| crystal | symmetry | method | result |
|---|---|---|---|
| alpha-SrCN2 | Pnma | r2SCAN+rVV10, without spin-orbit coupling, at 300 K | conduction-band density of states effective mass 0.67 mₑ; DOS effective mass md* for holes 3.39 mₑ |
| HgMgO2 | R-3m, no. 166 | DFT-r2SCAN | conduction-band density of states effective mass 1.90 mₑ; DOS effective mass md* for holes 4.50 mₑ; minimum interband spacing to the next-higher band over near-edge electron states 2.75 eV; minimum directional electron effective mass 0.37 mₑ; electron effective mass in the heaviest direction 1.15 mₑ; energy separation between the CBM and the opposite-spin conduction band edge 0.00 eV |
| Ca2Cu2HfS5 | C2/m, no. 12 | r2SCAN, without spin-orbit coupling, at 300 K | conduction-band density of states effective mass 0.67 mₑ; DOS effective mass md* for holes 1.12 mₑ |
| AgPtPS2 | P21/c | a calculation of effective masses (r2SCAN on HSE06's structure, without spin-orbit coupling) | conduction-band density of states effective mass 1.19 mₑ; DOS effective mass md* for holes 2.32 mₑ; direction-averaged hole mass 1.26 mₑ; minimum interband spacing to the next-higher band over near-edge electron states 0.00 eV; minimum directional electron effective mass 0.36 mₑ; electron effective mass in the heaviest direction 1.27 mₑ |
| ilmenite-type MnO3Zn | - | r2SCAN+rVV10 | conduction-band density of states effective mass 4.97 mₑ; DOS effective mass md* for holes 4.87 mₑ; minimum interband spacing to the next-higher band over near-edge electron states 0.17 eV; minimum directional electron effective mass 1.86 mₑ; electron effective mass in the heaviest direction 2.72 mₑ; energy separation between the CBM and the opposite-spin conduction band edge 0.08 eV |
| CaCrO4Pr | Cmc21, no. 36 | r2SCAN+rVV10 | conduction-band density of states effective mass 1.10 mₑ; DOS effective mass md* for holes 5.88 mₑ; minimum interband spacing to the next-higher band over near-edge electron states 0.29 eV; minimum directional electron effective mass 0.55 mₑ; electron effective mass in the heaviest direction 4.35 mₑ; energy separation between the CBM and the opposite-spin conduction band edge 0.00 eV |
| wurtzite-stannite CdGeLi2S4 | - | r2SCAN+rVV10 | conduction-band density of states effective mass 0.30 mₑ; DOS effective mass md* for holes 2.04 mₑ; minimum interband spacing to the next-higher band over near-edge electron states 0.42 eV; minimum directional electron effective mass 0.21 mₑ; electron effective mass in the heaviest direction 0.38 mₑ; energy separation between the CBM and the opposite-spin conduction band edge 0.00 eV |
| stannite Cu2GeS4Zn | - | DFT-r2SCAN | conduction-band density of states effective mass 0.19 mₑ; DOS effective mass md* for holes 1.54 mₑ; minimum interband spacing to the next-higher band over near-edge electron states 1.30 eV; minimum directional electron effective mass 0.19 mₑ; electron effective mass in the heaviest direction 0.22 mₑ; energy separation between the CBM and the opposite-spin conduction band edge 0.00 eV |